DFT results

According to r2SCAN, substitutional Co on the Al site at the Al3Sc(111)/Ru(0001) coincidence interface (occupying the Al lattice site 1.1 Å from the boundary plane, 0.87 nm² of interface per impurity atom, 3:13 surface cell coincidence, in-plane misorientation 16.1°, Ru slab strained by 2.7% and 2.7%) (remark: not checked against measurements; an idealized interface, with no sites tried inside the Ru) has a ΔE_seg from a substitutional site in bulk Al3Sc (negative = attractive) of 0.14 eV.